First-principles data

crystal; space group; case; functional; remark; result; experimental value
Zr2N2Te; #194; -1% biaxial strain in the (0001) plane; DFT-HSE06; -; "density of states within about 0.2 eV of the Fermi level 0.065 states/eV per atom; energy relative to the unstrained cell 3.116 meV/atom; mean in-plane stress, positive in tension -3.072 GPa"; -
TaNbW2; Fm-3m; -; DFT-PBEsol; -; elastic Debye temperature 305.7 K; -
Fe6ZnGe; #123; -1.6% biaxial strain in the (001) plane; DFT-r2SCAN; -; "density of states within about 0.2 eV of the Fermi level 0.431 states/eV per atom; spin polarisation near the Fermi level -45.96 %; largest spin moment on one atom 2.691 μB; energy relative to the unstrained cell 3.162 meV/atom; mean in-plane stress, positive in tension -2.440 GPa"; -
In3AlSbAs3; #6; -; DFT-PBEsol; -; "shear modulus (Hill average) 26.98 GPa; Young's modulus (Hill average) 69.53 GPa; highest zone-centre vibration of the computed cell 338.0 cm⁻¹; energy of mixing from In3AlAs4 and In3AlSb4 in the Pmm2 structure 13.58 meV/atom; Poisson's ratio (Hill average) 0.289; Vickers hardness (empirical estimate) 4.074 GPa"; -
MgAuCuGa; #216; -; DFT-HSE06; -; calculated band gap 0.0 eV; -
2H-GaS; -; -1.5% uniaxial strain along [0001]; HSE06+D3(BJ); -; calculated band gap 2.3 eV; unstrained GaS (P63/mmc): band gap 2.5 eV
Ba2ZnAu; #156; -; rSCAN; -; density of states within about 0.2 eV of the Fermi level 1.068 states/eV per atom; -
CsRb5Au2Br4; #12; -; WC; doubtful: it includes the strain energy of another functional's geometry; energy of mixing from Rb3AuBr2 and Cs3AuBr2 in the Immm structure 1.389 meV/atom; -
ZrGeO4; #65; -; rSCAN; -; hole mass (harmonic mean over directions) 1.725 m_e; -
Sc2TiGeO7; #8; -; DFT (LDA); doubtful: the cell and its end members may not have kept one structure; energy of mixing from Sc2Ge2O7 and Sc2Ti2O7 in the C2/m structure -6.491 meV/atom; -
Rh2Ga2Ge; #164; on the lattice of Co2Ga2Ge; DFT (LDA); -; density of states within about 0.2 eV of the Fermi level 0.378 states/eV per atom; -
LaIr5Al2; #139; -; SG4; -; volume 15 Å³/atom; -
Mo3S2SeTe3; #8; at 2 GPa; rVV10; without LO-TO splitting; top optical phonon 384 cm-1; -
Nb2Si; #140; -; DFT-PBEsol; without LO-TO splitting; top optical phonon 422 cm-1; -
Hf6Mn3Ni2Ir; #71; -; DFT-r2SCAN; -; energy of formation -0.3 eV/atom; -
MoAgPt; #107; -; PET-OMAD-S (machine-learned potential); -; lowest optical phonon at the zone centre (negative if imaginary) 102.1 cm⁻¹; -